AgCl6CrCs2 [P-3m1, No. 164], +2% strain along [11-20], no Poisson relaxation; DFT-LDA; max. atomic spin moment ms: 3.056 Bohr magnetons; elastic strain energy: 1.233 meV/atom; σ_uniaxial (tensile > 0): 0.732 GPa
Gd3Ge4Pt4 [I-43m, No. 217]; PBE+U; max. atomic spin moment ms: 6.970 Bohr magnetons
CoS3Sn [R3c, No. 161], ferromagnetic order; DFT-LDA; max. atomic spin moment ms: 0.001 Bohr magnetons
CaMnO3 [Pnma]; DFT-LDA (remark: not the ground state); max. atomic spin moment ms: 2.490 Bohr magnetons; vs measured: ordered moment = 2.75 μB (orthorhombic perovskite, for Mn)
La2ScFeO6 [R-3], at 20 GPa; PBEsol+U; max. atomic spin moment ms: 4.026 Bohr magnetons
CrN6NbTi4 [P-3m1, No. 164], uniaxially strained by +1% along [0001]; HSE06 hybrid DFT; max. atomic spin moment ms: 2.645 Bohr magnetons
filled skutterudite As12Fe4Gd; PBE+U; max. atomic spin moment ms: 6.920 Bohr magnetons
B3FeO7Sr [Cmme, No. 67]; PBE+U; max. atomic spin moment ms: 4.290 Bohr magnetons
O3Rb2V [Cmce, No. 64]; r2SCAN meta-GGA; max. atomic spin moment ms: 0.830 Bohr magnetons
CrF6KRb2 [Fm-3m, No. 225]; TASK; max. atomic spin moment ms: 2.873 Bohr magnetons
WCrO6 [P4/mmm], -3% biaxial strain in the (001) plane; PBEsol+U (remark: doubtful); max. atomic spin moment ms: 0.388 Bohr magnetons
CoFe2O4 (cobalt ferrite) [Fd-3m, No. 227], (001)-plane biaxial strain: -3%; PBE+U; max. atomic spin moment ms: 4.331 Bohr magnetons
Br4CoNi, free-standing 2D crystal; GGA-PBEsol; max. atomic spin moment ms: 2.368 Bohr magnetons
Br5Cr2 [C2/c, No. 15]; HSE03; max. atomic spin moment ms: 3.794 Bohr magnetons
O18Pb2SnV6 [R3m, No. 160]; PBE+U; max. atomic spin moment ms: 0.000 Bohr magnetons
MnS [R-3m], -0.8% biaxial strain in the (0001) plane; GGA-PBEsol; max. atomic spin moment ms: 4.023 Bohr magnetons; elastic strain energy: 1.049 meV/atom; average of the two in-plane principal stresses (tension taken as positive): -1.148 GPa; vs measured: unstrained MnS (α, Fm-3m): ordered moment = 5 μB (for Mn, 4.2 K)